IrCoNi2Al4 in I4mm was studied in r2SCAN, where its lattice parameter a equals 4.003 Å and its c-axis lattice parameter equals 12.14 Å.
Within r2SCAN, a fluorine-for-boron substitution (FB) in Co2B in I4/mcm (1 out of 8) is found to have a lattice parameter a of 5.019 Å, a c-axis lattice parameter of 4.235 Å, an average distance from the dopant site to its 10 nearest neighbors of 2.253 Å and a relative change in volume per atom of 3.404 %.